| Crystal | Space group | Case | Functional | Remark | Result | experiment |
|---|---|---|---|---|---|---|
| Pt3Pd2 | C2/m | - | GGA-PBEsol | - | near-Fermi-level density of states (DOS, window half-width ≈ 0.2 eV) 1.803 states/eV per atom | - |
| InGa3N4 | Cm | (010) surface, 6.5 Å film | r²SCAN+D3(BJ) | doubtful: it includes the strain energy of another functional's geometry | γ_surf 2.0 J m⁻² | - |
| Ag₂ZnSiSO₃ | Pc | - | r²SCAN | - | direction-averaged hole mass m_h (harmonic mean) 2.196 m_e | - |
| (001)-oriented NaCl-type InP surface | - | 13.8 Å film | MACE-MPA-0 (machine-learned potential) | - | γ_surf 0.3 J m⁻² | InP (F-43m): surface energy 0.86 J/m² ((110) face, fracture surface energy) |
| Mo₃Ag₂ | C2/m | - | r²SCAN | - | smallest interatomic separation 2.624 angstrom | - |
| (010)-oriented TiGeO₄ surface | Cmmm | 6.4 Å film | GGA-PBEsol | - | electron affinity χ 6.1 eV | - |
| HfSnO₄ | P2/c | - | GGA-PBE | - | mass per unit volume 6.988 g/cm³; average nearest-neighbour interatomic distance 2.070 angstrom; a 5.694 angstrom; b-axis lattice constant 5.692 angstrom; c-axis length 6.032 angstrom; cell angle beta (conventional cell) 118.6 deg | - |
| (112̄0)-oriented In₃PAs₂ surface | P3m1 | 8.6 Å film | PET-OMat-S+D3(BJ) (machine-learned potential) | - | γ_surf 0.7 J m⁻² | - |
| Hg₂ZnSTe₂ | Imm2 | neutral tellurium-on-sulfur antisite defect, 30-atom cell, from the pure elements | GGA-PBEsol | - | ΔE_f 0.2 eV | - |
| (110)-oriented YSc₂N₃ surface | I4/mmm | 6.9 Å film | HSE | - | computed lowest direct bandgap 1.114 eV | - |
| Ta₂W₂TiC₅ | I4/mmm | - | GGA-PBEsol | - | near-Fermi-level density of states (DOS, window half-width ≈ 0.2 eV) 0.366 states/eV per atom; Voigt–Reuss–Hill shear modulus 208.6 GPa; VRH Young's modulus 521.5 GPa; elastic modulus C11 601.0 GPa; elastic modulus C12 295.2 GPa; elastic modulus C13 146.9 GPa | - |
| 1T-HfS2 | P-3m1 | - | PBE+D3(BJ) | - | volume per atom 22 Å³ per atom | - |